Calculations on Ca2SrBaSb2O (I4mm, no. 107) with PBEsol0 yield a calculated bandgap of 1.8 eV.
Calculations on LiRbKSb (F-43m) with DFT-HSE06 yield a calculated bandgap of 0.5 eV.
With DFT-PBEsol, we obtain for Sr6SeTe3S2 (C2, no. 5) (on the lattice of Ca6SeTe3S2) a calculated bandgap of 1.1 eV.
Calculations on Zn6Cu2Ag2LuLa (Imm2, no. 44) (+1.6% biaxial strain in the (010) plane, other dimensions held) with HSEsol yield a calculated bandgap of 0.0 eV.
Calculations on Ga5N4As (Imm2, no. 44) (on the lattice of Al5N4As) with HISS yield a calculated bandgap of 0.0 eV.
With DFT-HSE06, we obtain for CaPtCu2 (R3m) a calculated bandgap of 0.0 eV.
Calculations on IrLiTe2 (P-3m1, no. 164) with DFT-HSE06 yield a calculated bandgap of 0.6 eV.
With DFT-HSE06, we obtain for Ag5Au (P4/mmm, no. 123) a calculated bandgap of 0.0 eV.
With DFT-PBEsol, we obtain for CdB2GeO6 (R-3, no. 148) (on the lattice of MgB2GeO6) a calculated bandgap of 4.4 eV.
Calculations on GeCdSn2SbAs3 (Cm, no. 8) with DFT-HSE06 yield a calculated bandgap of 0.0 eV.
With B3PW91, we obtain for Zn5MgSe4Te2 (P31m, no. 157) a calculated bandgap of 2.6 eV.
Calculations on NiP2 (Pnnm) with DFT-HSE06 yield a calculated bandgap of 0.0 eV. In experiments on NiP2 (monoclinic, C2/c), the band gap is 0.5 eV (polycrystal, thermal gap, extrapolated to 0 K, resistivity versus temperature).
With MS2, we obtain for RhIrMo2 (P4/mmm, no. 123) (+0.8% biaxial strain in the (001) plane) a calculated bandgap of 0.0 eV.
Calculations on KTlRb2H4 (Cmmm, no. 65) with rev-vdW-DF2 yield a calculated bandgap of 0.9 eV.
Calculations on FeO2 (P42nm) with PBE0 yield a calculated bandgap of 2.0 eV.
Calculations on RbHS (I4/m, no. 87) with SCAN0 yield a calculated bandgap of 5.6 eV.